First-principles data

Formula & Space group & Functional & Density of electronic states g(E) within roughly 0.2 eV on either side of the Fermi level [states/eV per atom] & Spin polarization near the Fermi level [%] & Maximum local spin moment [Bohr magnetons] \\
\hline
Fe$_7$Co & Im-3m & DFT-PBEsol & 0.842 & 26.96 & 2.330 \\